* cubic TiRuTe (space group F-43m, no. 216): rSCAN hole effective mass (harmonic mean over directions) 0.569 m_e
* monoclinic Ge6SeTe5 (space group Cm, no. 8), -2% equibiaxial strain in (001): DFT-PBEsol (remark: doubtful: the gap is so narrow that the bands may be inverted) hole effective mass (harmonic mean over directions) 0.136 m_e
* Cs2FeCdGe6N6 (space group Fm-3m): DFT-PBE hole effective mass (harmonic mean over directions) 0.942 m_e
* CsPbCl2Br perovskite (space group P4/mmm, no. 123): DFT (LDA) hole effective mass (harmonic mean over directions) 0.195 m_e
* scheelite-type AgTcO4 (space group I41/a), +3% uniaxial strain along [001], other dimensions held: DFT-PBEsol hole effective mass (harmonic mean over directions) 2.235 m_e
* monoclinic ordered GeS0.125Se0.5Te0.375 (space group Pm, no. 6), +4.5% [010] uniaxial strain: DFT-r2SCAN hole effective mass (harmonic mean over directions) 0.291 m_e
* GaB3N2P2 (space group Pmm2): GLLB-SC hole effective mass (harmonic mean over directions) 0.486 m_e
* monoclinic ordered Ta1.5Nb0.5O5 (space group Pm, no. 6): TPSS (remark: doubtful) hole effective mass (harmonic mean over directions) 2.202 m_e
* monoclinic SnSi2Ge3 (space group Cc, no. 9), +0.75% equibiaxial strain in (001): DFT-PBE (remark: doubtful: the gap is so narrow that the bands may be inverted) hole effective mass (harmonic mean over directions) 0.053 m_e
* wurtzite MgTe (space group P63mc), +1.5% biaxial strain in the (0001) plane, other dimensions held: rSCAN hole effective mass (harmonic mean over directions) 0.504 m_e
* monoclinic K4LiAlF8 (space group C2/m, no. 12): DFT-PBE (remark: doubtful) hole effective mass (harmonic mean over directions) 7.605 m_e
* Zn4SSeTe2 (space group Pm), at 1.5 GPa: DFT-PBE (remark: doubtful) hole effective mass (harmonic mean over directions) 0.417 m_e
* Ba4HfZr3O12 (space group Im-3m), +2% biaxial strain in the (001) plane: DFT-PBE (remark: doubtful) hole effective mass (harmonic mean over directions) 1.208 m_e
* rhombohedral BiIn3O6 (space group R3, no. 146): DFT-PBEsol hole effective mass (harmonic mean over directions) 2.227 m_e
* rhombohedral Sc2BiAlO6 (space group R3, no. 146): DFT-PBE hole effective mass (harmonic mean over directions) 2.042 m_e
* orthorhombic Ga3P2N (space group Cmc21, no. 36): vdW-DF-cx hole effective mass (harmonic mean over directions) 0.305 m_e
* trigonal SrAs2O6 (space group P-31m, no. 162): DFT-PBEsol (remark: doubtful) hole effective mass (harmonic mean over directions) 3.277 m_e
* orthorhombic Sn2HfSiO8 (space group Cmm2, no. 35): DFT-PBEsol hole effective mass (harmonic mean over directions) 1.652 m_e
* trigonal Sc2Ge2O5 (space group P-3m1, no. 164): rVV10 hole effective mass (harmonic mean over directions) 1.640 m_e
* CsLi6BiO6 (space group R-3m): revPBE+D3(BJ) hole effective mass (harmonic mean over directions) 1.744 m_e
* rhombohedral La2HgSnO6 (space group R-3, no. 148): DFT-PBE (remark: doubtful) hole effective mass (harmonic mean over directions) 1.614 m_e
* β-NaS (space group P63/mmc, no. 194), +2% equibiaxial strain in (0001): DFT-PBE (remark: doubtful) hole effective mass (harmonic mean over directions) 1.034 m_e
* rhombohedral NaAgIBr (space group R3m, no. 160): rSCAN hole effective mass (harmonic mean over directions) 0.876 m_e
* MgZn7O8 (space group R3m), -1% biaxial strain in the (10-10) plane: DFT-PBE hole effective mass (harmonic mean over directions) 0.515 m_e, energy relative to the unstrained structure 1.538 meV per atom, average in-plane normal stress (+ tensile, − compressive) -1.833 GPa
* orthorhombic ordered Sn0.25Ge0.75O2 (space group Immm, no. 71), +1.6% axial strain along [010] at fixed cross-section: PBE+D3(BJ) hole effective mass (harmonic mean over directions) 1.374 m_e
* monoclinic LiScAs2O7 (space group C2, no. 5), +2.4% axial strain along [100] at fixed cross-section: DFT-PBE hole effective mass (harmonic mean over directions) 3.362 m_e
* orthorhombic ordered Mg0.375Cd0.25Zn0.375Se (space group Cmm2, no. 35): DFT-r2SCAN hole effective mass (harmonic mean over directions) 0.401 m_e
* orthorhombic Ba2SrZr3O9 (space group Amm2, no. 38): DFT-PBE (remark: doubtful) hole effective mass (harmonic mean over directions) 1.304 m_e
* rhombohedral InSc3O6 (space group R3, no. 146): DFT (LDA) (remark: doubtful) hole effective mass (harmonic mean over directions) 2.277 m_e
* CuPt-ordered In0.5Al0.5P: DFT-r2SCAN hole effective mass (harmonic mean over directions) 0.284 m_e
* PbSb2O6 (space group P-31m): GLLB-SC hole effective mass (harmonic mean over directions) 0.761 m_e
* tetragonal ScTaO4 (space group P-4m2, no. 115), at the lattice parameters of YTaO4: DFT-r2SCAN hole effective mass (harmonic mean over directions) 1.629 m_e